Calculated properties

Within HSE06+BSE, CS2 (carbon disulphide) [Cmce, no. 64] is found to have a binding energy E_b of the lowest-energy direct exciton of 2.819 eV and a lowest bright exciton energy of 3.437 eV.